At the PBEsol level, monoclinic FePt2Ni2 [C2/m, No. 12] shows a magnetic moment of 0.88 μB per atom. According to r2SCAN, tetragonal HfPtPd2 [P4/mmm, No. 123] has a formation energy of -0.99 eV per atom.